Formula; Symmetry; System; Theory; Remark; Indium-115 isotropic HFC constant [MHz]; Axial component of the ¹¹⁵In hyperfine tensor, (A∥ − a_iso)/2 [MHz]
InGaZnO4; P2/m; Mg on Zn's site next to interstitial O, Ga and Zn ordered in rows, charge +1, spin 1/2, about Cs symmetry, nucleus: In with 5 O at 2.07 to 2.20 Å, 2.59 Å from the atom with the most spin; hybrid DFT (HSE06); the isotropic part lacks core polarization; -13.6; -1.56
cubic indium oxide; -; Zn_In defect, charge 0, spin 1/2, on the In site with 6 O at a mean 2.19 Å, about C2 symmetry, nucleus: In with 6 O at 2.12 to 2.24 Å, 4.93 Å from the atom with the most spin, mean of 2 alike; r²SCAN on HSE06 geometries; "a lower, rearranged state exists; the isotropic part lacks core polarization"; -16.9; 0.62